crystal; symmetry; system; functional; remark; result
Ba₂Pt₄AuGe₃; #115; -; r2SCAN; -; states at Fermi level with spin-orbit coupling 0.51 per eV per atom
La₂Ni₆B; #166; -; r2SCAN; -; "interband ε2 (3 eV) 19; interband ε2 (5 eV) 8.5"
C₁₄H₈N₂O₄; #7; -; r²SCAN+rVV10; -; mean electron effective mass 11.00 m_e
C6H12O2N2; P-1; -; r²SCAN+rVV10; -; "electron density of states mass 1.7 m_e; effective density of conduction states at 300 K 5.6e+19 per cm³; distance to the next conduction band 0.68 eV; hole mass 5.3 m_e; hole density of states mass 6.3 m_e; effective density of valence states at 300 K 4e+20 per cm³"
MnTi₅N₆; #12; -; r2SCAN; -; "mean Bader basin volume (Mn) 8.4 Å³; mean Bader basin volume (Ti) 7.6 Å³; mean Bader basin volume (N) 11.4 Å³"
Tb₃Ni₆Ga₂; #229; -; r2SCAN; -; "field gradient Vzz (Ni) -2.90 ×10²¹ V/m²; field gradient's asymmetry (Ni) 0.06; quadrupole coupling size (Ni) 11.4 MHz; highest NQR line (Ni) 5.68 MHz; field gradient Vzz (Ga) 4.33 ×10²¹ V/m²; field gradient's asymmetry (Ga) 0.00"
Y₄Pt₃Sn; #25; -; r2SCAN; -; resistivity times mean free path along worst axis 59.5 ×10⁻¹⁶ Ω m²
KLiSb₂S₄; #63; 121Sb Mössbauer spectrum; r2SCAN; -; "isomer shift against InSb (Sb) -8.22 mm/s; quadrupole coupling (Sb) -0.62 mm/s; field gradient Vzz (Sb) 1.42 ×10²¹ V/m²; field gradient's asymmetry (Sb) 0.58"
Rb₄CuHg₃F₁₂; #139; -; r²SCAN+U; -; magnetisation 0.033 T
La4N; Pm-3m; -; r²SCAN+rVV10; metallic, and in good metals electrons carry most of the heat; "bulk over shear modulus 1.74; longitudinal sound speed 3.55 km/s; transverse sound speed 2.02 km/s; mean sound speed 2.25 km/s; Debye temperature 219 K; minimum lattice thermal conductivity 0.45 W/(m K)"
La₆SbAs₃S₂; #12; -; r²SCAN+rVV10; -; "permittivity at 633 nm (ε1) 7.9; permittivity at 633 nm (ε2) 4.7"
K2(PF6)F2; C2/m; -; HSE06; -; theoretical least direct gap 4.38 eV
Na₂TlRhCl₆; #146; -; r²SCAN+rVV10; -; mean electron effective mass 1.50 m_e
TiAuGa; P63/mmc; -; r2SCAN; -; "unscreened plasma energy of free electrons 3.03 eV; lowest plasmon 13.59 eV; sunlight absorbed by an opaque piece 47 %; daylight through a 10 nm film 22 %; mean interband ε2 from 800 to 2500 nm 29"
MgIr₃P₂; #12; -; r2SCAN; -; mean interband ε2 from 800 to 2500 nm 21
BaAgSb; I41md; -; r²SCAN+rVV10; -; "mean Bader basin volume (Ba) 28.9 Å³; mean Bader basin volume (Ag) 27.3 Å³; mean Bader basin volume (Sb) 38.2 Å³"
FeAs4; C2/m; -; r2SCAN; -; "electron density of states mass 0.40 m_e; effective density of conduction states at 300 K 6.4e+18 per cm³; distance to the next conduction band 0.48 eV; hole mass 0.24 m_e; hole density of states mass 0.77 m_e; effective density of valence states at 300 K 1.7e+19 per cm³"
Ba4PtZn3; Pmm2; -; r2SCAN; -; "shear modulus 6.8 GPa; Young's modulus 18.4 GPa; Poisson ratio 0.36; density 5.74 g/cm³; hydrostatic bulk modulus 20.6 GPa; universal anisotropy index 1.9"
Cs₃K₂InCl₆; #12; -; r²SCAN+rVV10; -; theoretical band gap 3.5 eV
C13H9ClN2O4; P-1; -; HSE06; -; "theoretical least direct gap 3.24 eV; theoretical band gap with spin-orbit coupling 3.21 eV"
RhPd3Sn4; Pm; -; r2SCAN; -; "reflectance (450 nm) 52 %; reflectance (550 nm) 55 %; reflectance (633 nm) 56 %; reflectance (650 nm) 56 %"
NiAs-type MgSe; -; -; r2SCAN; -; volume 21 Å³/atom
ScZrCu₄Al₂; #123; -; r2SCAN; -; states at the Fermi level 0.23 per eV per atom
Ca2AsH; P4/nmm; -; r2SCAN; -; formation energy -1.1 eV/atom
PdTi₂S₄; #12; -; r2SCAN; -; "permittivity at 633 nm (ε1) 3.6; permittivity at 633 nm (ε2) 13"
Ca₄Ti₄O₁₁; #1; -; r²SCAN+U; -; "mean Bader basin volume (Ca) 11.7 Å³; mean Bader basin volume (Ti) 8.9 Å³; mean Bader basin volume (O) 13.1 Å³"
K₂Li₂PuSe₄; #12; -; r²SCAN+rVV10; -; "mean Bader basin volume (K) 22.0 Å³; mean Bader basin volume (Li) 3.6 Å³; mean Bader basin volume (Pu) 20.1 Å³; mean Bader basin volume (Se) 39.8 Å³"
Eu₄Ir₈As₇; #11; -; r2SCAN; -; sizes of spin moments (with spin-orbit coupling, Eu) 6.65 μB
BaRh₆Sb₄; #187; -; r2SCAN; -; "interband ε2 (3 eV) 13; interband ε2 (5 eV) 7.6"
ordered Zr₀.₅Ti₀.₅Pt₃; #123; -; r2SCAN; -; formation energy -1.0 eV/atom
K₂InGaO₄; #82; -; r2SCAN; -; "nearest neighbours (Ga–O) 1.85 Å; nearest neighbours (In–O) 2.05 Å; nearest neighbours (K–O) 2.65 Å"
wolframite-type InVO4; P2/c; -; r2SCAN; -; r2SCAN gap without the coupling 1.98 eV